Task: estimate the DD-PBE0 on HSE06 geometries result for a complex of Sc replacing Hf and Si replacing Hf in HfO2 in No. 29 (charge 0, spin 1/2, about C1 symmetry, nucleus: O with 1 Si at 1.77 Å, 1 Sc at 2.57 Å and 1 Hf at 2.65 Å, with the most spin) (remark: a lower, rearranged state exists; the electron may be partly the host's own).
Answer: isotropic ¹⁷O hyperfine constant A_iso -47.0 MHz, anisotropic ¹⁷O hyperfine coupling constant b (A∥ = a + 2b) -119 MHz, nuclear quadrupole coupling constant of ¹⁷O -11.9 MHz and spin density integrated over the atom's Voronoi cell 0.768 electrons